Si4C3Ge (#26), (010) slab, 11.3 Å film by PET-MAD-S 1.6 (machine-learned potential) -> surface formation energy 1.54 J/m²
V8Ru (I4/mmm), (101) surface, 8.4 Å film by DFT-HSE06 (remark: doubtful: it includes the strain energy of another functional's geometry) -> surface formation energy 2.96 J/m²
NiPtCo3Fe5 (#99), (110) slab, 3.8 Å film by DFT-PBEsol -> surface formation energy 2.51 J/m²
Cu2Co (#187), (11-20) slab, 7.4 Å film by HSEsol (remark: doubtful: it includes the strain energy of another functional's geometry) -> surface formation energy 1.85 J/m²
GaSc3O (#63), (110) slab, 12.7 Å film by DFT-HSE06 (remark: doubtful: it includes the strain energy of another functional's geometry) -> surface formation energy 1.41 J/m²
Zn2BaSb2 (#129), (100) slab, 7.6 Å film by DFT-r2SCAN -> surface formation energy 0.42 J/m²
Ti2AlKO6 (#15), (110) slab, 13.5 Å film by vdW-DF3-opt2 (remark: doubtful: it includes the strain energy of another functional's geometry) -> surface formation energy 0.77 J/m²
Sn2Zn2LaMg2 (#166), (11-20) slab, 11.7 Å film by optPBE-vdW (remark: doubtful: it includes the strain energy of another functional's geometry) -> surface formation energy 0.63 J/m²
SnZn2SiAs4 (#121), (100) slab, 8.5 Å film by DFT-r2SCAN -> surface formation energy 0.86 J/m²
PdRh2 (#139), (100) slab, 6.7 Å film by DFT-PBEsol -> surface formation energy 2.53 J/m²
Bi2In6Ni (#189), (10-10) slab, 13.8 Å film by PET-OMat-S (machine-learned potential) -> surface formation energy 0.29 J/m²
RuTaHf2 (#123), (110) slab, 9.1 Å film by DFT-r2SCAN -> surface formation energy 2.15 J/m²
body-centered cubic vanadium, (10-10) slab, 11.1 Å film by DFT-PBEsol -> surface formation energy 2.97 J/m² [expt.: V (bcc, Im-3m): mean surface energy = 2.5 J/m²]
Bi2La3Te (#71), (100) slab, 9.2 Å film by optPBE-vdW (remark: doubtful: it includes the strain energy of another functional's geometry) -> surface formation energy 0.94 J/m²
Sc2SbTe (#194), (11-20) slab, 4.1 Å film by DFT-r2SCAN -> surface formation energy 0.64 J/m²
barium zincate (BaZnO2) (#62), (100) slab, 11.9 Å film by DFT-PBEsol -> surface formation energy 0.98 J/m²
B4P2AsSb (#160), (11-20) slab, 6.7 Å film by r2SCAN+D4 -> surface formation energy 1.55 J/m²
Pd7Pt3 (#12), (100) slab, 13.7 Å film by PET-OMat-S (machine-learned potential) -> surface formation energy 1.74 J/m²
YScAs (P4/nmm), (101) surface, 7.2 Å film by HISS (remark: doubtful: it includes the strain energy of another functional's geometry) -> surface formation energy 1.59 J/m²
MoZr2B6 (#191), (10-10) slab, 18.6 Å film by SG4 (remark: doubtful: it includes the strain energy of another functional's geometry) -> surface formation energy 3.08 J/m²
Ga2IrZr (#63), (010) slab, 9.7 Å film by DFT-PBEsol -> surface formation energy 1.73 J/m²
VCs2F4 (#139), (001) slab, 21.9 Å film by PET-OMat-S (machine-learned potential) (remark: not the ground state) -> surface formation energy 0.07 J/m²
Ba3In2Ge2 (Immm), (100) surface, 8.9 Å film by PET-OMat-S (machine-learned potential) -> surface formation energy 0.50 J/m²
SnCo2Zr2 (#65), (100) slab, 3.9 Å film by DFT-HSE06 (remark: doubtful: it includes the strain energy of another functional's geometry) -> surface formation energy 1.87 J/m²
PtCo4Rh2 (#160), (11-20) slab, 5.2 Å film by DFT-r2SCAN -> surface formation energy 2.18 J/m²
Al6CoRh2Ru3 (#71), (001) slab, 18.8 Å film by HSE03 (remark: doubtful: it includes the strain energy of another functional's geometry) -> surface formation energy 2.39 J/m²
Pd8W (#139), (110) slab, 11.6 Å film by DFT-r2SCAN -> surface formation energy 1.58 J/m²
Ga2Ta3Zr (#42), (110) slab, 4.5 Å film by HISS (remark: doubtful: it includes the strain energy of another functional's geometry) -> surface formation energy 2.30 J/m²
Fe5CoPt4 (Pmmm), (110) surface, 8.6 Å film by DFT-PBEsol -> surface formation energy 2.14 J/m²
L12 Rh3Sc, (311) slab, 5.8 Å film by DFT (LDA) (remark: doubtful: it includes the strain energy of another functional's geometry) -> surface formation energy 2.77 J/m²
In2PdZr (#63), (001) slab, 6.9 Å film by DFT-r2SCAN -> surface formation energy 1.50 J/m²
AgAu2Mn (#119), (100) slab, 8.0 Å film by DFT-HSE06 (remark: doubtful: it includes the strain energy of another functional's geometry) -> surface formation energy 1.08 J/m²